{"compound": "Th7Ni3As14", "space_group": "Imm2", "system": "compare: mixture", "method": "LDA against the same mixture", "energy above the competing phase assemblage in the local-density approximation [meV per atom]": 23}
{"compound": "BeB2C2", "space_group": "Pmmn", "system": "compare: mixture", "method": "LDA against the same mixture", "energy above the competing phase assemblage in the local-density approximation [meV per atom]": 34}
{"compound": "ZrCuSi2", "space_group": "P4/nmm", "system": "compare: mixture", "method": "LDA against the same mixture", "energy above the competing phase assemblage in the local-density approximation [meV per atom]": 20}
{"compound": "rhombohedral potassium hexafluoroarsenate", "system": "compare: mixture", "method": "LDA against the same mixture", "energy above the competing phase assemblage in the local-density approximation [meV per atom]": -253}